Calculated properties

Crystal	Space group	Case	Method	Result
CoGa<sub>5</sub>Hf	P4/mmm	-	DFT (PBE)	density 8.574 g/cm³; mean distance to the nearest neighbour 2.571 Å; lattice constant a 4.143 Å; lattice constant c 6.613 Å; mean distance from the Hf site to its 12 nearest neighbours 2.899 Å
GeSi<sub>7</sub>	Cm	started as P1	DFT (PBEsol)	shortest distance from Si to another atom 2.346 Å